r2SCAN meta-GGA gives Ru<sub>3</sub>RhCo<sub>2</sub>Al<sub>6</sub> in Cmmm (+1.6% biaxial strain in (001), no Poisson relaxation) a mean distance to the nearest neighbour of 2.549 Å, a shortest distance from Co to its first shell of neighbours of 2.532 Å and a longest distance from Co to its first shell of neighbours of 2.557 Å.